First-principles data

Task: estimate the r2SCAN+U+rVV10 result for TlCuPuBr$_{6}$ (C2/c).
Answer: minimum Cu–Br interatomic distance 2.55 angstrom, minimum Pu–Br interatomic distance 2.78 angstrom and minimum Tl–Br interatomic distance 3.19 angstrom

Task: estimate the DFT (r2SCAN) result for Ca$_{3}$Ni$_{4}$B$_{4}$N$_{3}$ (I4/mmm).
Answer: minimum B–N interatomic distance 1.38 angstrom, minimum Ni–B interatomic distance 2.08 angstrom and minimum Ca–N interatomic distance 2.45 angstrom

Q: What does r2SCAN+rVV10 give for CaY$_{6}$Se$_{8}$ (Fm$\bar{3}$m)?
A: The minimum Y–Se interatomic distance is 2.86 angstrom and the minimum Ca–Se interatomic distance is 2.91 angstrom.

Task: estimate the DFT (r2SCAN) result for Zr6SnTe (Pm-3).
Answer: nearest-neighbour spacing d(Zr–Zr) 2.77 angstrom, minimum Zr–Sn interatomic distance 3.13 angstrom and minimum Zr–Te interatomic distance 3.15 angstrom

Q: What does DFT (r2SCAN) give for TiRh$_{4}$Ga$_{3}$ (P4/mmm)?
A: The minimum Rh–Ga interatomic distance is 2.60 angstrom and the minimum Ti–Rh interatomic distance is 2.63 angstrom.

Q: What does DFT (r2SCAN) give for Sr$_{4}$Ru$_{3}$O$_{12}$ (Pmn2$_{1}$)?
A: The minimum Ru–O interatomic distance is 1.81 angstrom and the minimum Sr–O interatomic distance is 2.47 angstrom.

Task: estimate the r2SCAN+U+rVV10 result for NaBaCrCl$_{6}$ (P312).
Answer: minimum Cr–Cl interatomic distance 2.37 angstrom, minimum Na–Cl interatomic distance 2.72 angstrom and minimum Ba–Cl interatomic distance 3.06 angstrom

Task: estimate the DFT (r2SCAN) result for ZrFe$_{2}$CP (Cmcm).
Answer: minimum Fe–C interatomic distance 1.83 angstrom, minimum Fe–P interatomic distance 2.26 angstrom and minimum Zr–C interatomic distance 2.40 angstrom